tetragonal K2Cd2SnP (P4/nmm) by DFT-PBEsol -> lowest principal resistivity ρ_min at 300 K (phonon scattering only) 27.32 μΩ-cm, electrical resistivity anisotropy ratio (max/min) 510.05, resistivity due to phonon scattering at 77 K, calculated with Ziman's formula 9.34 μΩ-cm, relative temperature coefficient of the electron-phonon resistivity, d(ln ρ)/dT, at 300 K 0.34 % per K, Drude scattering time τ at 300 K 12.0 fs, ħω_p (PBEsol) 3.15 eV
C15 YIr2 by DFT-PBEsol -> lowest principal resistivity ρ_min at 300 K (phonon scattering only) 71.27 μΩ-cm, electrical resistivity anisotropy ratio (max/min) 1.00, resistivity due to phonon scattering at 77 K, calculated with Ziman's formula 13.80 μΩ-cm, relative temperature coefficient of the electron-phonon resistivity, d(ln ρ)/dT, at 300 K 0.35 % per K, Drude scattering time τ at 300 K 11.0 fs, ħω_p (PBEsol) 2.50 eV
hexagonal Ti2SnC (P-6m2) by DFT-PBEsol -> lowest principal resistivity ρ_min at 300 K (phonon scattering only) 11.09 μΩ-cm, electrical resistivity anisotropy ratio (max/min) 3.25, resistivity due to phonon scattering at 77 K, calculated with Ziman's formula 1.38 μΩ-cm, relative temperature coefficient of the electron-phonon resistivity, d(ln ρ)/dT, at 300 K 0.43 % per K, Drude scattering time τ at 300 K 17.7 fs, ħω_p (PBEsol) 4.38 eV
cubic NiGaSi (F-43m) by DFT-PBEsol -> lowest principal resistivity ρ_min at 300 K (phonon scattering only) 7.34 μΩ-cm, electrical resistivity anisotropy ratio (max/min) 1.00, resistivity due to phonon scattering at 77 K, calculated with Ziman's formula 0.93 μΩ-cm, relative temperature coefficient of the electron-phonon resistivity, d(ln ρ)/dT, at 300 K 0.38 % per K, Drude scattering time τ at 300 K 11.5 fs, ħω_p (PBEsol) 7.61 eV
SrPt3AlSi (P-6m2) by DFT-PBEsol -> lowest principal resistivity ρ_min at 300 K (phonon scattering only) 9.17 μΩ-cm, electrical resistivity anisotropy ratio (max/min) 3.52, resistivity due to phonon scattering at 77 K, calculated with Ziman's formula 3.44 μΩ-cm, relative temperature coefficient of the electron-phonon resistivity, d(ln ρ)/dT, at 300 K 0.35 % per K, Drude scattering time τ at 300 K 7.7 fs, ħω_p (PBEsol) 6.02 eV
Th3Al3Si (Imm2) by DFT-PBEsol -> lowest principal resistivity ρ_min at 300 K (phonon scattering only) 29.69 μΩ-cm, electrical resistivity anisotropy ratio (max/min) 3.45, resistivity due to phonon scattering at 77 K, calculated with Ziman's formula 8.17 μΩ-cm, relative temperature coefficient of the electron-phonon resistivity, d(ln ρ)/dT, at 300 K 0.36 % per K, Drude scattering time τ at 300 K 13.2 fs, ħω_p (PBEsol) 2.89 eV
SrAg2 (Imma) by DFT-PBEsol -> lowest principal resistivity ρ_min at 300 K (phonon scattering only) 7.57 μΩ-cm, electrical resistivity anisotropy ratio (max/min) 1.57, resistivity due to phonon scattering at 77 K, calculated with Ziman's formula 1.97 μΩ-cm, relative temperature coefficient of the electron-phonon resistivity, d(ln ρ)/dT, at 300 K 0.34 % per K, Drude scattering time τ at 300 K 25.4 fs, ħω_p (PBEsol) 4.53 eV
hexagonal AlTi4N3 (P-6m2) by DFT-r2SCAN -> lowest principal resistivity ρ_min at 300 K (phonon scattering only) 35.68 μΩ-cm, electrical resistivity anisotropy ratio (max/min) 2.09, electrical resistivity due to phonon scattering at 77 K, calculated with Ziman's formula and the r2SCAN functional 2.13 μΩ-cm, temperature coefficient of the phonon-limited resistivity at 300 K in r2SCAN 0.477 % per K, Drude momentum relaxation time at T = 300 K calculated with r²SCAN 41.5 fs, Drude plasma frequency calculated with r2SCAN 1.65 eV
tetragonal BaRu2P2 (I4/mmm) by DFT-PBEsol -> lowest principal resistivity ρ_min at 300 K (phonon scattering only) 18.21 μΩ-cm, electrical resistivity anisotropy ratio (max/min) 1.28, resistivity due to phonon scattering at 77 K, calculated with Ziman's formula 2.71 μΩ-cm, relative temperature coefficient of the electron-phonon resistivity, d(ln ρ)/dT, at 300 K 0.39 % per K, Drude scattering time τ at 300 K 21.9 fs, ħω_p (PBEsol) 3.38 eV
CsCaAuHg3 (P3m1) by DFT-r2SCAN -> lowest principal resistivity ρ_min at 300 K (phonon scattering only) 36.35 μΩ-cm, electrical resistivity anisotropy ratio (max/min) 5.43, electrical resistivity due to phonon scattering at 77 K, calculated with Ziman's formula and the r2SCAN functional 11.94 μΩ-cm, temperature coefficient of the phonon-limited resistivity at 300 K in r2SCAN 0.34 % per K, Drude momentum relaxation time at T = 300 K calculated with r²SCAN 6.7 fs, Drude plasma frequency calculated with r2SCAN 3.82 eV
rock-salt ScBi by DFT-PBEsol -> lowest principal resistivity ρ_min at 300 K (phonon scattering only) 17.88 μΩ-cm, electrical resistivity anisotropy ratio (max/min) 1.00, resistivity due to phonon scattering at 77 K, calculated with Ziman's formula 2.79 μΩ-cm, relative temperature coefficient of the electron-phonon resistivity, d(ln ρ)/dT, at 300 K 0.36 % per K, Drude scattering time τ at 300 K 32.8 fs, ħω_p (PBEsol) 2.89 eV
tetragonal CaAg2Si2 (I4/mmm) by DFT-r2SCAN -> lowest principal resistivity ρ_min at 300 K (phonon scattering only) 6.75 μΩ-cm, electrical resistivity anisotropy ratio (max/min) 1.59, electrical resistivity due to phonon scattering at 77 K, calculated with Ziman's formula and the r2SCAN functional 1.18 μΩ-cm, temperature coefficient of the phonon-limited resistivity at 300 K in r2SCAN 0.38 % per K, Drude momentum relaxation time at T = 300 K calculated with r²SCAN 17.9 fs, Drude plasma frequency calculated with r2SCAN 5.53 eV
NaAgSb (P4/nmm) by DFT-PBEsol -> lowest principal resistivity ρ_min at 300 K (phonon scattering only) 18.73 μΩ-cm, electrical resistivity anisotropy ratio (max/min) 2.84, resistivity due to phonon scattering at 77 K, calculated with Ziman's formula 5.12 μΩ-cm, relative temperature coefficient of the electron-phonon resistivity, d(ln ρ)/dT, at 300 K 0.34 % per K, Drude scattering time τ at 300 K 12.0 fs, ħω_p (PBEsol) 4.14 eV
hexagonal ThSi2 (P6/mmm) by DFT-PBEsol -> lowest principal resistivity ρ_min at 300 K (phonon scattering only) 11.38 μΩ-cm, electrical resistivity anisotropy ratio (max/min) 1.64, resistivity due to phonon scattering at 77 K, calculated with Ziman's formula 1.68 μΩ-cm, relative temperature coefficient of the electron-phonon resistivity, d(ln ρ)/dT, at 300 K 0.39 % per K, Drude scattering time τ at 300 K 12.9 fs, ħω_p (PBEsol) 5.38 eV
tetragonal CuSe (P4/nmm) by DFT-PBEsol -> lowest principal resistivity ρ_min at 300 K (phonon scattering only) 22.30 μΩ-cm, electrical resistivity anisotropy ratio (max/min) 1.19, resistivity due to phonon scattering at 77 K, calculated with Ziman's formula 4.36 μΩ-cm, relative temperature coefficient of the electron-phonon resistivity, d(ln ρ)/dT, at 300 K 0.35 % per K, Drude scattering time τ at 300 K 8.3 fs, ħω_p (PBEsol) 5.01 eV
rhombohedral Y2AsS (R-3m) by DFT-PBEsol -> lowest principal resistivity ρ_min at 300 K (phonon scattering only) 15.73 μΩ-cm, electrical resistivity anisotropy ratio (max/min) 1.17, resistivity due to phonon scattering at 77 K, calculated with Ziman's formula 2.41 μΩ-cm, relative temperature coefficient of the electron-phonon resistivity, d(ln ρ)/dT, at 300 K 0.37 % per K, Drude scattering time τ at 300 K 11.3 fs, ħω_p (PBEsol) 5.00 eV
tetragonal ThGeSe (I4/mmm) by DFT-PBEsol -> lowest principal resistivity ρ_min at 300 K (phonon scattering only) 20.70 μΩ-cm, electrical resistivity anisotropy ratio (max/min) 4.50, resistivity due to phonon scattering at 77 K, calculated with Ziman's formula 5.79 μΩ-cm, relative temperature coefficient of the electron-phonon resistivity, d(ln ρ)/dT, at 300 K 0.34 % per K, Drude scattering time τ at 300 K 10.7 fs, ħω_p (PBEsol) 4.04 eV
Cs2Au (I4/mmm) by DFT-r2SCAN -> lowest principal resistivity ρ_min at 300 K (phonon scattering only) 36.03 μΩ-cm, electrical resistivity anisotropy ratio (max/min) 2.12, electrical resistivity due to phonon scattering at 77 K, calculated with Ziman's formula and the r2SCAN functional 10.89 μΩ-cm, temperature coefficient of the phonon-limited resistivity at 300 K in r2SCAN 0.33 % per K, Drude momentum relaxation time at T = 300 K calculated with r²SCAN 25.4 fs, Drude plasma frequency calculated with r2SCAN 2.10 eV
LiAu5 (P-62m) by DFT-PBEsol -> lowest principal resistivity ρ_min at 300 K (phonon scattering only) 5.37 μΩ-cm, electrical resistivity anisotropy ratio (max/min) 1.02, resistivity due to phonon scattering at 77 K, calculated with Ziman's formula 1.12 μΩ-cm, relative temperature coefficient of the electron-phonon resistivity, d(ln ρ)/dT, at 300 K 0.35 % per K, Drude scattering time τ at 300 K 18.6 fs, ħω_p (PBEsol) 6.97 eV
ScWTcOs (F-43m) by DFT-PBEsol -> lowest principal resistivity ρ_min at 300 K (phonon scattering only) 8.45 μΩ-cm, electrical resistivity anisotropy ratio (max/min) 1.00, resistivity due to phonon scattering at 77 K, calculated with Ziman's formula 1.07 μΩ-cm, relative temperature coefficient of the electron-phonon resistivity, d(ln ρ)/dT, at 300 K 0.375 % per K, Drude scattering time τ at 300 K 46.8 fs, ħω_p (PBEsol) 3.52 eV
CaCu2Si2 (I4/mmm) by DFT-PBEsol -> lowest principal resistivity ρ_min at 300 K (phonon scattering only) 6.65 μΩ-cm, electrical resistivity anisotropy ratio (max/min) 1.45, resistivity due to phonon scattering at 77 K, calculated with Ziman's formula 1.05 μΩ-cm, relative temperature coefficient of the electron-phonon resistivity, d(ln ρ)/dT, at 300 K 0.39 % per K, Drude scattering time τ at 300 K 16.6 fs, ħω_p (PBEsol) 5.92 eV
tetragonal PbThTe (P4/nmm) by DFT-r2SCAN -> lowest principal resistivity ρ_min at 300 K (phonon scattering only) 9.24 μΩ-cm, electrical resistivity anisotropy ratio (max/min) 25.78, electrical resistivity due to phonon scattering at 77 K, calculated with Ziman's formula and the r2SCAN functional 2.82 μΩ-cm, temperature coefficient of the phonon-limited resistivity at 300 K in r2SCAN 0.34 % per K, Drude momentum relaxation time at T = 300 K calculated with r²SCAN 19.8 fs, Drude plasma frequency calculated with r2SCAN 4.26 eV
cubic MgPdH (P213) by DFT-PBEsol -> lowest principal resistivity ρ_min at 300 K (phonon scattering only) 20.20 μΩ-cm, electrical resistivity anisotropy ratio (max/min) 1.00, resistivity due to phonon scattering at 77 K, calculated with Ziman's formula 2.99 μΩ-cm, relative temperature coefficient of the electron-phonon resistivity, d(ln ρ)/dT, at 300 K 0.43 % per K, Drude scattering time τ at 300 K 30.0 fs, ħω_p (PBEsol) 2.84 eV
LaCoIn5 (P4/mmm) by DFT-PBEsol -> lowest principal resistivity ρ_min at 300 K (phonon scattering only) 12.08 μΩ-cm, electrical resistivity anisotropy ratio (max/min) 1.66, resistivity due to phonon scattering at 77 K, calculated with Ziman's formula 2.63 μΩ-cm, relative temperature coefficient of the electron-phonon resistivity, d(ln ρ)/dT, at 300 K 0.35 % per K, Drude scattering time τ at 300 K 19.4 fs, ħω_p (PBEsol) 4.25 eV